DFT results

Sn₂SiGeO₈ in Pmmm was studied in DFT (LDA) (remark: doubtful: it includes the strain energy of another functional's geometry), where its E_mix (ref. SnGeO₄ and SnSiO₄, both Pmmm) equals -2.850 meV atom⁻¹.